Calculated properties

crystal & system & functional & remark & alloy formation energy referenced to the corresponding BiSbTe$_{3}$ and BiSbSe$_{3}$ sheets [meV per atom] \\
\hline
Bi$_{2}$Sb$_{2}$Te$_{5}$Se & isolated sheet & HSE06 hybrid DFT & doubtful: it includes the strain energy of another functional's geometry & 4.861 \\